Calculated properties

Formula, Space group, Case, observed, Functional, Remark, Theoretical energy gap [eV]
Na₂CdSiSe₂S₂, "C2, no. 5", -, -, GGA-PBEsol, -, 2.0
Al₃In₃Ga₂P₂As₆, "Cm, no. 8", -, -, r²SCAN0, -, 2.2
MgHfZrZn, "P4mm, no. 99", "(110) surface, 6.5 Å thin film", -, HSE06, -, 0.0
BaAg₂SiSe₂Te₂, "Fmm2, no. 42", "(110) surface, 10.9 Å thin film", -, HISS, -, 2.3
Zr4CuAs, P4/mcc, "(101) surface, 6.2 Å film", -, HSE12, -, 0.0
Nb2MnPd, P4/mmm, -, -, HSE03, -, 0.0
LaAl2Ge2, -, "(11-20) film, about 8 Å thick, with Y for the outermost La", -, GGA-PBEsol, -, 0.0
Fe2Co2Ni, I4mm, "(110) surface, 5.2 Å film", -, GGA-PBEsol, -, 0.0
Hf2TaSe4Te2, C2/m, "sheet, 2 layers", -, HSE06+D3(BJ), -, 0.0
La₂FeCoCGe₂, "Cm, no. 8", "(010) surface, 6.0 Å thin film", -, r²SCAN, -, 0.0
Mg₃Rh₂NiIn₃, "P6̄2m, no. 189", "(101̄0) surface, 13.1 Å thin film", -, r²SCAN, -, 0.0
Zr₂MoCu, -, "(110)-oriented slab, ≈7 Å thick, Cu → Ni substitution at the outermost Cu sites", -, LDA, -, 0.0
Ca2HgBr6, C2/m, "sheet, 4 layers", -, HSE06+D3(BJ), -, 3.1
AuAsTe, "C2/m, no. 12", "(100) surface, 11.5 Å thin film", -, r²SCAN, -, 0.0
cubic titanium trialuminide, -, "(111) surface, 6.8 Å thin film", "bulk TiAl3 (phase not stated): band gap 0 eV (metallic, no gap)", HSE06, -, 0.0
BaMgSi, "Pnma, no. 62", -, -, revM06, -, 1.4
PtNi₂Cu₃, "Cm, no. 8", "(010) surface, 5.2 Å thin film", -, HSE03, -, 0.0
SrO₂ (strontium peroxide), "Immm, no. 71", "(100) surface, 10.5 Å thin film", -, HSE06, -, 3.3
CsAuTe2Se, C2/c, "(110) surface, 11.6 Å film", -, GGA-PBEsol, -, 0.3
AgPd₃Zn₂Si₄, "C2, no. 5", -, -, r²SCAN, -, 0.0
CaPt₂Ga₂, "I4/mmm, no. 139", "(100) surface, 8.2 Å thin film", -, HSEsol, -, 0.0
LiCrBr₄, "P2/m, no. 10", "two-dimensional crystal, 1L", -, HSE06, -, 2.3
Zr₂ZnIn, "P4/mmm, no. 123", -, -, r²SCAN, -, 0.0
TiIrAl₂, "I4̄m2, no. 119", "(100) surface, 7.8 Å thin film", -, r²SCAN, -, 0.0
IrCo₂Pt, "R3̄m, no. 166", "(112̄0) surface, 7.9 Å thin film", -, GGA-PBEsol, -, 0.0
InBiTe₂, "R3m, no. 160", "(112̄0) surface, 13.1 Å thin film", -, r²SCAN, -, 0.8
Mg₂Mn₂TeSe₃, "Fmm2, no. 42", -, -, GGA-PBEsol, not the ground state, 0.6
Pt4NiAu, P4/mmm, "(110) surface, 7.8 Å film", -, HSE06, -, 0.0
Ca4Pt4Si3Ge, R3, -, -, GGA-PBEsol, -, 0.0
LaCoPdP2, P4/nmm, "(110) surface, 4.1 Å film", -, r²SCAN, -, 0.0
CoGa₂, "I4/mmm, no. 139", -, -, TM, -, 0.0
AuAg₄Al, "Cmmm, no. 65", "(010) surface, 12.5 Å thin film", -, GGA-PBEsol, -, 0.0